Task: estimate the r2SCAN+rVV10 result for BaCaMnS₃ [Cmcm].
Answer: Mn–S nearest-neighbor distance 2.35 Å, Ca–S nearest-neighbor distance 2.78 Å and Ba–S nearest-neighbor distance 3.21 Å

Q: What does DFT (r2SCAN) give for Al₂Ca₃Cu₉ [Immm]?
A: The smallest copper–copper separation d_min is 2.43 Å, the Cu–Al nearest-neighbor distance is 2.46 Å and the Ca–Cu nearest-neighbor distance is 2.82 Å.

Task: estimate the DFT (r2SCAN) result for MoNbTa₆ [Cmmm].
Answer: Ta–Mo nearest-neighbor distance 2.82 Å, Ta–Nb nearest-neighbor distance 2.84 Å and smallest tantalum–tantalum separation d_min 2.84 Å

Task: estimate the DFT (r2SCAN) result for Rh2PtSn4 [C2/m].
Answer: Rh–Sn nearest-neighbor distance 2.63 Å and Pt–Sn nearest-neighbor distance 2.73 Å

Task: estimate the r2SCAN+rVV10 result for C15H9Br3N2O2 [P1].
Answer: H–O nearest-neighbor distance 1.03 Å, C–H nearest-neighbor distance 1.08 Å, C–O nearest-neighbor distance 1.22 Å, C–N nearest-neighbor distance 1.30 Å, smallest carbon–carbon separation d_min 1.38 Å and C–Br nearest-neighbor distance 1.88 Å

Task: estimate the r2SCAN+rVV10 result for C₆H₇AgN₂O₂S [P2₁/c].
Answer: C–H nearest-neighbor distance 1.08 Å, C–N nearest-neighbor distance 1.34 Å, O–S nearest-neighbor distance 1.45 Å and Ag–N nearest-neighbor distance 2.14 Å

Task: estimate the DFT (r2SCAN) result for CoFe₂Sc₆ [Immm].
Answer: smallest iron–iron separation d_min 2.15 Å, Sc–Fe nearest-neighbor distance 2.62 Å and Sc–Co nearest-neighbor distance 2.63 Å

Task: estimate the DFT (r2SCAN) result for C₂IrTa₄ [Cmcm].
Answer: Ta–C nearest-neighbor distance 2.19 Å and Ta–Ir nearest-neighbor distance 2.60 Å

Task: estimate the r2SCAN+rVV10 result for CsRbY2Se4 [P-6m2].
Answer: Y–Se nearest-neighbor distance 2.88 Å, Rb–Se nearest-neighbor distance 3.40 Å and Cs–Se nearest-neighbor distance 3.55 Å

Task: estimate the DFT (r2SCAN) result for Ba₂F₇Y [Pnma].
Answer: Y–F nearest-neighbor distance 2.14 Å and Ba–F nearest-neighbor distance 2.56 Å

Task: estimate the DFT (r2SCAN) result for O₄TeZn [Pnc2].
Answer: Te–O nearest-neighbor distance 1.86 Å and Zn–O nearest-neighbor distance 2.04 Å

Task: estimate the DFT (r2SCAN) result for Ba₃N₄W [Pnma].
Answer: W–N nearest-neighbor distance 1.87 Å and Ba–N nearest-neighbor distance 2.59 Å